compound & symmetry & case & method & mean nearest-neighbour (NN) spacing [Å] & slab thickness between the outermost nuclei [Å] & minimum distance between any two atoms [Å] \\
\hline
Rb$_{2}$Pt$_{3}$S$_{4}$ & Fmmm & (110)-oriented surface, 11.0-Å-thick slab & DFT (r2SCAN) & 2.540 & 9.037 & 2.268 \\